First-principles data

a-InGaZnO4 (low density, 5.24 g/cc), Ga atom (bonded to 4 O; 2.61 Å from the defect) at interstitial H (charge -1; as a hydroxyl; nearest metals Ga at 2.4 Å, Zn at 2.5 Å, Ga at 2.6 Å, Zn at 2.6 Å and Zn at 3.0 Å)
functional: DFT-r2SCAN
remark: such values missed their lab check; a learned potential made the glass; metals trap two of the electrons, and in HSE06 such forms are almost never as stable as charge +1; includes a lasting rearrangement of the glass
quadrupole coupling C_Q of ⁷¹Ga: 19.4 MHz
field-gradient asymmetry η: 0.87